crystal	space group	system	functional	remark	result
orthorhombic TiMoAuAl5	Pmm2, #25	-	PET-MAD-S 1.6 (machine-learned potential)	-	energy of formation -0.39 eV/atom
trigonal CoPdNiSi6	P3m1, #156	-	SCAN	doubtful: it includes the strain energy of another functional's geometry	energy of formation -0.35 eV/atom
orthorhombic BaTi2O5 (barium dititanate)	Pnma, #62	+1.6% uniaxial strain along [010], other dimensions held	rigid-ion Morse (force field)	-	energy relative to the unstrained cell 2.171 meV/atom; uniaxial stress, positive in tension 3.042 GPa
monoclinic Pd4AgAu2	C2, #5	Imm2 order	PET-OMat-S (machine-learned potential)	-	energy relative to the C2/c order 4.402 meV/atom
tetragonal Pb2ZrTiO6 (PZT 50/50)	P4/mmm, #123	-	r2SCAN meta-GGA	-	theoretical band gap 2.03 eV
orthorhombic YTaO4 (yttrium tantalate)	Cmc21, #36	-1.5% uniaxial strain along [001]	HSE06+BSE	-	binding energy of the lowest direct exciton 0.504 eV; energy of the lowest bright exciton 4.833 eV; refractive index at 589 nm with excitons 2.215
NbCu2Al	P63/mmc	-	r2SCAN meta-GGA	-	energy of formation -0.11 eV/atom
TiPtPb	F-43m	-	DD-RSH-CAM	-	theoretical smallest direct gap 1.825 eV
La6AsP4Bi	C2/m	-	DFT (PBEsol)	-	theoretical band gap 0.00 eV
CoRu5Sn6	C2/m	-2.4% biaxial strain in the (001) plane	r2SCAN meta-GGA	-	theoretical band gap 0.00 eV
trigonal CoAg2AuIn2	P3m1, #156	-	PET-OMat-S (machine-learned potential)	-	lowest optical phonon at the zone centre (negative if imaginary) 49.10 cm⁻¹
monoclinic Mg2Pb4I11Br	Pm, #6	-	r2SCAN+rVV10	-	mean electron mass 0.32 m_e